First-principles data

LiO4Br, 2D sheet, on the lattice of LiO4I; DFT (PBEsol); mean distance to the closest neighbouring atom 1.717 Å; thickness d from the bottommost to the topmost atom 1.872 Å; average Br-site bond length (4 nearest neighbors) 1.642 Å
Pt2GeSi (P21/m), +2.25% shear strain between [010] and [001]; DFT (PBE); mean distance to the closest neighbouring atom 2.455 Å; smallest first-neighbour distance of germanium 2.540 Å; longest Ge bond length in the first coordination shell 3.044 Å
ordered In0.5Ga0.5S, 2D sheet, on the lattice of InGaSe2; DFT (PBEsol); mean distance to the closest neighbouring atom 2.473 Å; thickness d from the bottommost to the topmost atom 4.748 Å; average S-site bond length (3 nearest neighbors) 2.473 Å
SnCsBr2I (Pm), on the lattice of CsGeBr2I; DFT (r2SCAN); mean distance to the closest neighbouring atom 3.120 Å; average Sn-site bond length (2 nearest neighbors) 2.874 Å